DFT results

RbSmO2 (R-3m), at 300 K
functional: DFT-r2SCAN
percentage ratio of third-order to harmonic forces under classical thermal sampling: 20
percent of heat-carrying phonon scattering due to four-phonon processes: 14
percentage contribution of tunneling to thermal conductivity: 2

CuInSiS4 (I-4, #82), T = 600 K
functional: DFT-r2SCAN
percentage ratio of third-order to harmonic forces under classical thermal sampling: 26
percent of heat-carrying phonon scattering due to four-phonon processes: 27
percentage contribution of tunneling to thermal conductivity: 4

La2OS2 (Cmc2_1, #36), T = 600 K
functional: DFT-r2SCAN
percentage ratio of third-order to harmonic forces under classical thermal sampling: 21
percent of heat-carrying phonon scattering due to four-phonon processes: 14
percentage contribution of tunneling to thermal conductivity: 23

BaFe(SeO4)2 (P-1, #2), T = 300 K
functional: r2SCAN+U
percentage ratio of third-order to harmonic forces under classical thermal sampling: 16
percent of heat-carrying phonon scattering due to four-phonon processes: 10
percentage contribution of tunneling to thermal conductivity: 15

MgGe2O5 (P-1, #2), T = 300 K
functional: DFT-r2SCAN
percentage ratio of third-order to harmonic forces under classical thermal sampling: 13
percent of heat-carrying phonon scattering due to four-phonon processes: 6
percentage contribution of tunneling to thermal conductivity: 6

K2PrCl5 (Pnma), at 300 K
functional: r2SCAN+rVV10
percentage ratio of third-order to harmonic forces under classical thermal sampling: 25
percent of heat-carrying phonon scattering due to four-phonon processes: 11
percentage contribution of tunneling to thermal conductivity: 31

Sr4AlTaO8 (Cmmm), at 600 K
functional: DFT-r2SCAN
percentage ratio of third-order to harmonic forces under classical thermal sampling: 19
percent of heat-carrying phonon scattering due to four-phonon processes: 15
percentage contribution of tunneling to thermal conductivity: 20

Zn2NiSeO6 (C2/c), at 300 K
functional: r2SCAN+U
percentage ratio of third-order to harmonic forces under classical thermal sampling: 14
percent of heat-carrying phonon scattering due to four-phonon processes: 5
percentage contribution of tunneling to thermal conductivity: 3

SrAg(SeO3)2 (C2/c, #15), T = 300 K
functional: DFT-r2SCAN
percentage ratio of third-order to harmonic forces under classical thermal sampling: 17
percent of heat-carrying phonon scattering due to four-phonon processes: 17
percentage contribution of tunneling to thermal conductivity: 13

CaZrN2 (R-3m), at 300 K
functional: DFT-r2SCAN
percentage ratio of third-order to harmonic forces under classical thermal sampling: 12
percent of heat-carrying phonon scattering due to four-phonon processes: 8
percentage contribution of tunneling to thermal conductivity: 2

Cu2MgO4 (I4_1/amd, #141), T = 600 K
functional: DFT-r2SCAN
percentage ratio of third-order to harmonic forces under classical thermal sampling: 23
percent of heat-carrying phonon scattering due to four-phonon processes: 14
percentage contribution of tunneling to thermal conductivity: 8

Ba3InRhO6 (R-3c, #167), T = 600 K
functional: DFT-r2SCAN
percentage ratio of third-order to harmonic forces under classical thermal sampling: 23
percent of heat-carrying phonon scattering due to four-phonon processes: 8
percentage contribution of tunneling to thermal conductivity: 15